| Formula | Space group | Case | Theory | Remark | Calculated energy band gap [eV] |
|---|---|---|---|---|---|
| CsBeCl3 | C2/m | (110) surface, 20.9 Å film | HSE06 | - | 6.54 |
| NpB₁₂ | No. 225 | (001) face, 3.7 Å film | PBEsol+SOC | - | 0.00 |
| ordered Ba₀.₅Sr₀.₅Ta₀.₅Nb₀.₅O₃ | No. 216 | - | HSEsol | - | 0.00 |
| AgCuNiSn | No. 40 | (010) face, 4.5 Å film | vdW-DF-cx | - | 0.00 |
| BaZn₂Si₂ | No. 139 | (100) face, 4.4 Å film | r2SCAN+SOC | - | 0.00 |
| ordered Zn₀.₁₂₅Cd₀.₈₇₅S | No. 8 | - | PBEsol | - | 1.09 |
| CrZrTaC₃ | No. 44 | - | HSE06 | - | 0.00 |
| Nb₂AgF₁₂ | No. 2 | ultrathin sheet, 1 layer | rVV10 | - | 0.00 |
| NiPd₃Cu₂Sn₂ | No. 47 | - | HSEsol+SOC | - | 0.00 |
| RuNi₃Al₄ | No. 123 | - | HISS | - | 0.00 |
| Ni₃CuAl₃ | No. 160 | - | PBEsol | - | 0.00 |
| ZrTiCoPd | No. 99 | - | MS-PBEl | - | 0.00 |
| Cu₂ZnCl₄ | No. 121 | (101) face, 14.2 Å film | PBEsol | - | 1.63 |
| Pb₂FeBiO₆ | No. 12 | (010) face, 11.3 Å film | HSE06 | not the ground state | 1.29 |
| Co₄Pt | No. 87 | (110) face, 12.0 Å film | HSE06 | - | 0.00 |
| orthorhombic LaYO₃ | - | - | HSE06 | - | 6.34 |